First-principles data

r²SCAN+rVV10 run on Al2SnCl8 (C2/c) finished: mean Bader charge (Al) = 2.46 e, mean Bader charge (Sn) = 1.40 e, mean Bader charge (Cl) = -0.79 e
r²SCAN+rVV10 run on C7H8ClNOZn (P2_12_12_1) finished: field gradient Vzz (N) = -5.53 ×10²¹ V/m², field gradient's asymmetry (N) = 0.15, quadrupole coupling size (N) = 2.73 MHz, highest NQR line (N) = 2.15 MHz, field gradient Vzz (Zn) = 5.13 ×10²¹ V/m², field gradient's asymmetry (Zn) = 0.87
r²SCAN run on Mg4Ni2Ga3 (C2/m) finished: absorption of a small sphere in water (400 to 700 nm) = 15 μm²/μm³, absorption of a small sphere in water (700 to 1350 nm) = 4.6 μm²/μm³
r²SCAN+U run on NiTiF6 (R-3) finished: electron density of states mass = 30 m_e, effective density of conduction states at 300 K = 4.2e+21 per cm³, distance to the next conduction band of its spin = 0.00 eV, hole mass = 15 m_e, hole density of states mass = 17 m_e, effective density of valence states at 300 K = 1.7e+21 per cm³